First-principles data

freestanding ZrO₂ membrane with (001) faces and 2 cation layers, derived from the monoclinic P21/c polymorph, 2 F in place of one O, substitution density 2 per 27 Å² on each surface by r²SCAN+rVV10 (remark: not checked against measurements) => surface stress component parallel to the 5.13 Å lattice vector (positive = tensile) -0.08 N/m, tension-positive surface stress at right angles to the cell's 5.13 Å side -0.51 N/m, magnitude of the surface shear stress along the 5.13 Å cell edge 1.17 N/m